DFT results

According to SG4, Nb2Sn [No. 65] (with the lattice vectors of Hf2Sn) has a N(E) within ~0.2 eV of EF of 0.706 states/eV per atom.
According to PET-OMat-S (machine-learned potential), tetragonal FeSi2 (-2.4% biaxial strain in (001), no Poisson relaxation) has a ΔE vs. the undeformed cell of 19.40 meV per atom and a mean biaxial stress (tension positive) of -10.96 GPa.
At the PBEsol level, MgAlB4 [No. 191] (2/2 superlattice) (remark: doubtful) shows an electrical resistivity at 300 K of 4.4 μΩ cm.
At the PBEsol+U level, Mg2CdZnTe2Se2 [No. 25] shows a volume per atom of 28.6 Å³ per atom.
At the LDA level, Ba2Au [Amm2] (remark: doubtful: it includes the strain energy of another functional's geometry) shows a formation energy from the elements of -0.41 eV per atom.
According to WC, RaMgPH [No. 156] (-1% equibiaxial strain in (0001)) has a calculated Eg of 1.87 eV.
According to PBEsol, Ag4Mg2InGa [No. 123] has a min. optical phonon freq. at Γ (imag. as negative) of 31.71 cm⁻¹.
According to MACE-MPA-0 (machine-learned potential), ordered Mg0.5Zn0.5Zr [No. 99] (remark: without LO-TO splitting) has a top zone-centre optical mode of 206 cm⁻¹.
According to SCAN+rVV10, InVO4 [No. 63] has a formation energy from the elements of -2.35 eV per atom.
At the PBEsol level, In3GaP2Sb2 [Cm] (remark: without LO-TO splitting) shows a top zone-centre optical mode of 317 cm⁻¹.
According to r2SCAN+rVV10, Zr3SeTe5 [No. 156] (+1.6% equibiaxial strain in (0001)) has a calculated Eg of 0.00 eV.
At the HSE06 level, CoNi3 [No. 123] shows a volume per atom of 11.0 Å³ per atom.